First-principles data

## TiMo3Si2C6 (#156), boron substitutional on carbon (site 5 of 6), 1 in 24
r2SCAN results
remark: doubtful: the cells may differ in a second way, such as a distortion that only some of them made, so their differences needn't come from the stated change
ΔE_sub: 0.57 eV

## Ta2O5 (#65), selenium substitutional on oxygen (site 3 of 3), 1 in 30
WC results
remark: doubtful: it includes the strain energy of another functional's geometry
ΔE_sub: 4.71 eV

## ZrNbCN (#25), oxygen substitutional on nitrogen (next to 4 Nb and 2 Zr), 1 in 8
MS-B86bl results
remark: doubtful: it includes the strain energy of another functional's geometry
ΔE_sub: -1.75 eV

## Ba2LaTaO6 (#148), lutetium substitutional on barium, 1 in 8
BEEF-vdW results
remark: doubtful: it includes the strain energy of another functional's geometry
ΔE_sub: 1.82 eV

## In4Ga2P5As (Cm), S substituting for P (site 2 of 5), 1 in 15
LDA results
remark: doubtful: it includes the strain energy of another functional's geometry
ΔE_sub: -0.06 eV

## pyrochlore-type In2Si2O7, germanium substitutional on silicon, 1 in 8
MACE-MPA-0 (machine-learned potential) results
ΔE_sub: 2.89 eV

## B2PAs (#8), selenium substitutional on phosphorus, under +1.2% of biaxial strain in the (10-10) plane ({211} on the underlying cubic axes), 1 in 9
HSE06 results
remark: doubtful
ΔE_sub: 2.58 eV

## In4Al4P3As5 (Cm), Cd substituting for In (site 2 of 4), 1 in 8
MS-PBEl results
remark: doubtful: it includes the strain energy of another functional's geometry
ΔE_sub: 0.80 eV

## ZrRh5Si (#123), iron substitutional on rhodium (11-fold site), 1 in 20
PBEsol results
ΔE_sub: 0.76 eV

## Cs3BP2 (#15), selenium substitutional on phosphorus, 1 in 8
HSE06 results
remark: doubtful: it includes the strain energy of another functional's geometry
ΔE_sub: 0.32 eV

## ZrMoN2 (#187), phosphorus substitutional on nitrogen (next to 3 Mo and 2 Zr), 1 in 16
r2SCAN results
ΔE_sub: 1.32 eV

## ScTiAg4 (P4/mmm), Pd substituting for Ag (next to 5 Ag, 4 Sc and 1 Ti), 1 in 16
MS0 results
remark: doubtful: it includes the strain energy of another functional's geometry
ΔE_sub: -0.97 eV

## LaAuPb (Cmc21), Ce substituting for La, 1 in 8
PBEsol results
ΔE_sub: 0.64 eV

## Ag3VSSe3 (#160), chlorine substitutional on sulfur, 1 in 4
r2SCAN results
ΔE_sub: -0.15 eV

## Cs2AgAuCl2Br4 (#139), iodine substitutional on chlorine, 1 in 8
r2SCAN results
ΔE_sub: 0.65 eV

## H6AlO4I (#15), tin substitutional on aluminum, 1 in 4
r2SCAN+D3(BJ) results
ΔE_sub: 6.10 eV